Calculated properties

Compound  Case  Method  Remark  Trap level E_t(+2/+1) above E_V of monoclinic HfO2 [eV]
Si on Hf's site near the interface of monoclinic HfO2(001) on amorphous SiO2  1.3 Å into the monoclinic HfO2 from interface 1, at a site bonded to 7 O  HISS  one site in one model; a metastable level in HSE06; involves a charge at which the stack's own anions bond to each other; the same calculation in HSE06 missed its lab check  2.03